{"compound": "Ta3SeS3", "space_group": "Cm", "method": "MACE-MPA-0 (machine-learned potential)", "remark": "doubtful: the cell and its end members may not have kept one structure", "mixing enthalpy with respect to C2/m Ta3S4 and C2/m Ta3Se4 [meV/atom]": 1.177}
{"compound": "Ta3Se2S2", "space_group": "Cm", "method": "MACE-MPA-0 (machine-learned potential)", "remark": "doubtful: the cell and its end members may not have kept one structure", "mixing enthalpy with respect to C2/m Ta3S4 and C2/m Ta3Se4 [meV/atom]": 19.88}